1. HgSc₂SeTe₃ (P1), in the HgAl₂SeTe₃ lattice: HSE06 lowest zone-centre optic mode frequency (negative when imaginary) 27.72 1/cm
2. In7AlAs8 (F-43m): r2SCAN lowest zone-centre optic mode frequency (negative when imaginary) 44.10 1/cm, lattice thermal conductivity (κxx + κyy + κzz)/3 at 300 K 16.54 W/(m K), isotropic average of the lattice thermal conductivity tensor at 300 K in the absence of isotopic disorder 16.57 W/(m K)
3. MgGa₂Ge₂ (I4/mmm): PBEsol lowest zone-centre optic mode frequency (negative when imaginary) 28.79 1/cm
4. SnGeSi (P3m1): LDA lowest zone-centre optic mode frequency (negative when imaginary) 47.93 1/cm